Calculated properties

Calculations on a substrate-free film of 16 cation planes cut parallel to (210) from a halite-type MgO crystal (Fm-3m) (2×1 supercell, 4 H2O adsorbed on each surface per 39 Å² cell) with one-shot HSE06 on r²SCAN+rVV10 orbitals and geometries (remark: not checked against measurements) yield an energy relative to the bulk rock salt (Fm-3m) phase and free H2O at 0 K of -64.4 meV per cation.